Calculated properties

Calculations on Mo3 S3 Te5 V1 in P1, #1 with HSEsol yield a DOS within ~0.4 eV of EF of 0.229 states/eV per atom.
Calculations on Sr2Mo12PS15 in R3 with TM yield a DOS within ~0.4 eV of EF of 0.504 states/eV per atom.
With DFT-PBEsol, we obtain for Ga2 Mo1 Ti2 in P4/mbm, #127 a DOS within ~0.4 eV of EF of 0.696 states/eV per atom.
With MS2, we obtain for Ga2 La1 in Cmmm, #65 (under -2.4% of biaxial strain in the (11-20) plane) a DOS within ~0.4 eV of EF of 0.633 states/eV per atom.
With DFT-PBEsol, we obtain for Mg3Y3AgCuZn in P-6 a DOS within ~0.4 eV of EF of 0.846 states/eV per atom.
With DFT-PBEsol, we obtain for Al1 Au6 Ga2 Sr3 Zn3 in F222, #22 a DOS within ~0.4 eV of EF of 0.456 states/eV per atom and an excess enthalpy over a mechanical mixture of I-4m2 SrAu2ZnGa and I-4m2 SrAu2ZnAl of -0.916 meV/atom.
With r2SCAN+rVV10, we obtain for Al incorporated on the Si sublattice (AlSi) (next to 10 Ni) in Co1 Ge2 Ni7 Si2 in Pm, #6 (1 in 4) a DOS within ~0.4 eV of EF of 0.462 states/eV per atom.
Calculations on Be substituting for Si in Fe5B2Si in I4/mcm (1 in 4) with hybrid DFT (HSE06) yield a DOS within ~0.4 eV of EF of 0.253 states/eV per atom, a DOS spin polarization near EF of -25.92 %, a cell spin magnetic moment of 51.3 μB and a maximum atom-resolved spin moment of 2.874 μB.
Calculations on a neutral B interstitial in YbNi2Ge2 in I4/mmm (25-atom cell) with r2SCAN+rVV10 (remark: doubtful: the average over energy may be far from the value at the Fermi level itself, and can even change the other way) yield a DOS within ~0.4 eV of EF of 2.303 states/eV per atom.
Calculations on a neutral S vacancy (next to 3 Sc and 3 Zr) in Sc2ZrS3 in P63/mmc (36-atom cell) with DFT-PBEsol yield a DOS within ~0.4 eV of EF of 0.499 states/eV per atom.
Calculations on Re substituting for Zr in rock-salt ZrN in Fm-3m (1 in 16) with hybrid DFT (HSE06) yield a DOS within ~0.4 eV of EF of 0.283 states/eV per atom.
Calculations on a neutral H interstitial defect (H(i)) in Fe1 O4 Sn1 Zn1 in Imma, #74 (28-atom cell) with r2SCAN+rVV10 yield a DOS within ~0.4 eV of EF of 0.137 states/eV per atom, a DOS spin polarization near EF of -70.26 %, a cell spin magnetic moment of 15.76 μB and a maximum atom-resolved spin moment of 3.534 μB.
With WC, we obtain for P incorporated on the S sublattice (PS) (4-fold site) in S4 Sc3 in Cmmm, #65 (6.25% P) a DOS within ~0.4 eV of EF of 0.223 states/eV per atom.
Calculations on a neutral Pd vacancy in Ba2PtPdGa6 in R-3m (40-atom cell) with HSE03 yield a DOS within ~0.4 eV of EF of 0.281 states/eV per atom.
With MS1, we obtain for Zn substituting for Pd in Ca4PdAg in P4/mcc (1 in 4) a DOS within ~0.4 eV of EF of 0.671 states/eV per atom.
Calculations on a neutral Pd-on-Sn antisite defect (PdSn) in Pd1 Sn1 Zr1 in P63/mmc, #194 (36-atom cell) with vdW-DF-cx yield a DOS within ~0.4 eV of EF of 0.559 states/eV per atom.
Calculations on Au incorporated on the Zn sublattice (AuZn) in Ge2 La1 Ni1 Zn1 in I-4m2, #119 (1 in 5) with DFT (r2SCAN) yield a DOS within ~0.4 eV of EF of 0.371 states/eV per atom.
With hybrid DFT (HSE06), we obtain for Ti substituting for Ta in Ta2Si in I4/mcm (1 in 16) a DOS within ~0.4 eV of EF of 0.420 states/eV per atom.
With DFT (r2SCAN), we obtain for Ag1 Al3 Ga3 Sr1 in P4mm, #99 a DOS within ~0.4 eV of EF of 0.250 states/eV per atom and an excess enthalpy over a mechanical mixture of P4/mmm SrAgAl6 and P4/mmm SrAgGa6 of -26.90 meV/atom.
With hybrid DFT (HSE06), we obtain for C substituting for N (site 2 of 2) in Hf2Ti3N4 in P-3m1 (1 in 16) a DOS within ~0.4 eV of EF of 0.317 states/eV per atom.
Calculations on O3 Ru1 Sr1 in C2221, #20 with hybrid DFT (HSE06) (remark: doubtful: the cells may differ in a second way, such as a distortion that only some of them made, so their differences needn't come from the stated change) yield a DOS within ~0.4 eV of EF of 0.203 states/eV per atom.
With DFT (LDA), we obtain for Sn2S3Te in P3m1 a DOS within ~0.4 eV of EF of 0.246 states/eV per atom.
Calculations on a neutral vacant Ru site (VRu) in Ba3 Bi1 O9 Ru2 in P-3m1, #164 (30-atom cell) with hybrid DFT (HSE06) yield a DOS within ~0.4 eV of EF of 0.375 states/eV per atom.
With DFT-PBEsol, we obtain for Ga incorporated on the Fe sublattice (GaFe) (15-fold site) in Fe5 Si3 in P63/mcm, #193 (1 in 20) a DOS within ~0.4 eV of EF of 0.846 states/eV per atom, a DOS spin polarization near EF of -29.35 % and a maximum atom-resolved spin moment of 1.773 μB.
With DFT (r2SCAN), we obtain for Mo substituting for Ta in Ta2Mn3Ge in R-3m (1 in 8) a DOS within ~0.4 eV of EF of 0.749 states/eV per atom, a DOS spin polarization near EF of 13.82 %, a cell spin magnetic moment of 18.23 μB and a maximum atom-resolved spin moment of 2.004 μB.
With AM05, we obtain for a neutral H interstitial defect (H(i)) in Al1 Pt5 Sn1 in P4/mmm, #123 (28-atom cell) a DOS within ~0.4 eV of EF of 0.416 states/eV per atom.
Calculations on Hf substituting for Mo in TaMoN in P4/nmm (1 in 8) with hybrid DFT (HSE06) yield a DOS within ~0.4 eV of EF of 0.235 states/eV per atom.
With DFT (LDA), we obtain for Au4Ag2LiCd2 in Cm a DOS within ~0.4 eV of EF of 0.265 states/eV per atom.
With r2SCAN+SOC, we obtain for a neutral vacant Ta site (VTa) in Mo2 Ta1 W1 in P4/mmm, #123 (32-atom cell) a DOS within ~0.4 eV of EF of 0.592 states/eV per atom.
Calculations on Ni1 P1 Ti1 in Pnma, #62 with DFT (r2SCAN) yield a DOS within ~0.4 eV of EF of 0.636 states/eV per atom.
With BEEF-vdW, we obtain for PtS in Fm-3m a DOS within ~0.4 eV of EF of 0.506 states/eV per atom, a shear modulus (VRH average) of 32.88 GPa, an E_VRH of 91.21 GPa, a C11 of 234.4 GPa, a C12 of 84.67 GPa and a C44 of 17.54 GPa.
With DFT-PBEsol, we obtain for F6 Ga1 Pd1 in P-1, #2 a DOS within ~0.4 eV of EF of 0.399 states/eV per atom.